Formula, Space group, Case, Functional, Remark, Surface energy σ [J/m²], measured
AgAl3Ta2 (10-10), P63/mmc, 13.4 Å thick film, hybrid DFT (HSE06), doubtful: it includes the strain energy of another functional's geometry, 2.19, -
Co5Cu2 (11-20), R-3m, 4.9 Å thick film, DFT (PBEsol), -, 2.60, -
FrNaH2, P4/nmm, "(100) surface, 4.5 Å film", r2SCAN+SOC, -, 0.22, -
Mg2CdHgSe4, P3m1, "(11-20) surface, 6.4 Å film", DFT-LDA, doubtful: it includes the strain energy of another functional's geometry, 0.50, -
BiIn2Ti5 (100), I4/mmm, 4.2 Å thick film, DFT (r2SCAN), -, 1.34, -
CdO, I4/m, "(101) surface, 10.4 Å film", DFT (r2SCAN), -, 0.59, "CdO (Fm-3m): mean surface energy 0.5 J/m² (rough surface enthalpy from heat of dissolution of powder, heat of solution calorimetry)"
RhRu5Ta6 (100), C2/m, 12.5 Å thick film, DFT (r2SCAN), -, 3.04, -
Sc5RuPd4, P4/mmm, "(110) surface, 9.1 Å film", DFT (r2SCAN), -, 1.46, -
Co7Ti2 (001), Fmmm, 5.8 Å thick film, SevenNet-l3i5 (machine-learned potential), -, 2.18, -
Ca5Pd2 (001), C2/c, 3.8 Å thick film, PET-OMAD-S (machine-learned potential), -, 0.62, -
Sr2N2Cl, C2/c, "(010) surface, 6.1 Å film", DFT (PBEsol), -, 0.69, -
Cr6Ge6Y (10-11), P6/mmm, 7.7 Å thick film, MACE-MPA-0 (machine-learned potential), -, 1.46, -
B2CCeRh2 (100), I4/mmm, 3.8 Å thick film, BEEF-vdW, doubtful: it includes the strain energy of another functional's geometry, 1.89, -
Ga2Os (001), Fddd, 4.3 Å thick film, BLYP, doubtful: it includes the strain energy of another functional's geometry, 1.00, -
Au2KTe2Tl (11-20), P-3m1, 9.3 Å thick film, DFT (PBEsol), -, 0.31, -
Nb4Pt, C2/m, "(100) surface, 13.2 Å film", PET-OMat-S (machine-learned potential), -, 2.74, -